Calculations on LiTe6Zr3 (P-3m1) with r2SCAN meta-GGA yield a volume of 29.5 Å³ per atom.